At the r2SCAN level, In5Au3La2 (space group Cmc2_1) shows a volume of 24.0 A^3/atom.
At the r2SCAN level, RhCa3Sr (space group Pm) shows a volume of 35.1 A^3/atom.
At the r2SCAN+rVV10 level, Sn2MnTe4 (space group C2/m) shows a volume of 30.0 A^3/atom.
At the r2SCAN level, ZrScY2 (space group Amm2) shows a volume of 28.5 A^3/atom.
According to r2SCAN, SnBaF6 (space group R-3m) has a volume of 15.1 A^3/atom.
At the r2SCAN level, Zn4Ag2Ti (space group Cmmm) shows a volume of 15.5 A^3/atom.
At the r2SCAN level, InSr4Ge3 (space group Pmm2) shows a volume of 30.7 A^3/atom.
At the r2SCAN+rVV10 level, HPOCl3AsF6 (space group Pnma) shows a volume of 16.4 A^3/atom.
At the r2SCAN level, NaHSe2 (space group P1) shows a volume of 23.3 A^3/atom.
According to r2SCAN, AuCaO2 (space group C2/m) has a volume of 14.1 A^3/atom.
At the r2SCAN level, Nb4RuS8 (space group P6_3/mmc) shows a volume of 17.8 A^3/atom.
According to r2SCAN, Sn5Ni5TaTi4 (space group R3m) has a volume of 17.2 A^3/atom.